Q: What does MACE-MPA-0 (machine-learned potential) give for W3MoO12 [P4] (+1.5% biaxial strain in the (001) plane)?
A: The min. optical phonon freq. at Γ (imag. as negative) is -173.2 cm⁻¹.

Task: estimate the DFT-PBEsol result for Ge2SnTiO6 [P4mm].
Answer: directionally averaged hole effective mass (harmonic mean) 0.738 m0

Q: What does DFT (LDA) give for AlNbCo6 [P4/mmm]?
A: The unit-cell edge length a is 3.542 Å, the unit-cell parameter c is 6.894 Å, the theoretical density is 9.089 g cm⁻³ and the average nearest-neighbor distance is 2.447 Å.

Task: estimate the r2SCAN+D3(BJ) result for AlB3N2P2 [P3m1] (-1.2% biaxial strain in the (0001) plane) (remark: doubtful).
Answer: total energy per atom referenced to zero strain 6.468 meV per atom

Task: estimate the PBE+rVV10L result for YScInN3 [P3m1].
Answer: me* 0.48 m0

Q: What does DFT (r2SCAN) give for Ru2PtNi [P2/m] (at 6 GPa)?
A: The electronic density of states near the Fermi level (within about 0.2 eV) is 1.420 states/eV per atom and the mean carrier speed at the Fermi energy is 3.222 10⁵ m/s.

Q: What does DFT (LDA) give for ScInAlN3 [P3m1] (-4.5% uniaxial strain along [1-100], other dimensions held)?
A: The total energy per atom referenced to zero strain is 31.66 meV per atom and the σ_uniaxial (tensile > 0) is -22.19 GPa.

Q: What does r2SCAN+SOC give for C15 TaV2 [Fd-3m] (on the lattice of HfV2)?
A: The calculated band gap Eg is 0.00 eV.
When unstrained TaV2 (C-15, Fd-3m) is measured, the band gap is 0 eV (a metal, no gap).